Calculated properties

formula; symmetry; functional; remark; energy of mixing from HfSiO4 and GeSiO4 in the I41/amd structure [meV/atom]
HfGeSi2O8; I-4m2; DFT-PBE; doubtful: the cell and its end members may not have kept one structure; 50.05